Calculated properties

Formula & Space group & System & Method & Remark & Result \\
\hline
NdPtAl$_3$(110) slab & I4mm, no. 107 & - & r2SCAN & - & vacuum work function 3.94 eV \\
Sc$_8$Ti$_9$PtB$_{36}$ & R$\bar{3}$m, no. 166 & - & r2SCAN & - & calculated bandgap 0.00 eV \\
Sc$_2$SbS & R$\bar{3}$m, no. 166 & - & r2SCAN & - & density 4.75 g/cm^3; ΔE vs. competing phases 76 meV/atom; cohesive energy (E$_{coh}$) 4.93 eV/atom; total DOS at the Fermi energy 0.47 per eV per atom \\
Fe$_5$Co$_4$Ge(0001) slab & R$\bar{3}$m, no. 166 & - & r2SCAN & - & vacuum work function 4.73 eV \\
Rb$_3$Au$_3$Sb$_2$ & R$\bar{3}$m, no. 166 & - & r2SCAN+rVV10 & - & shear modulus 10 GPa; Young's modulus (Y) 25 GPa \\
Pb$_2$TmSbO$_6$ & R$\bar{3}$, no. 148 & - & HSE06 & 4f levels left out & calculated bandgap 4.02 eV \\
InGeSe(0001) slab & R$\bar{3}$m, no. 166 & - & the study of adsorption in HSE06+D4 (starting from r2SCAN+rVV10's structures) & at this coverage & H adsorption energy (HSE06+D4) 1.78 eV \\
GeSiO$_4$ & P3$_1$21, no. 152 & point defect Cr$_{\mathrm{Ge}}$ & r2SCAN, against HSE06's band edges & - & E$_C$ − E$_D$ 4.26 eV; defect acceptor level above the valence band edge 4.94 eV; deepest defect energy level (above the VBM or below the CBM, whichever is closer) 2.24 eV \\
ThFeAl$_4$ & Cmcm, no. 63 & - & r2SCAN & - & average energy of a set of vacancies 1.36 eV \\
BaPbTi$_2$O$_6$ & P4mm, no. 99 & - & HSE06 & - & calculated bandgap 3.23 eV \\
GaOF & P4$_1$2$_1$2, no. 92 & - & r2SCAN & - & electronic contribution to the dielectric constant from r2SCAN 2.87 \\
GaGeSb(01$\bar{1}$4) slab & P$\bar{3}$m1, no. 164 & - & r2SCAN+rVV10 & - & vacuum work function 4.55 eV \\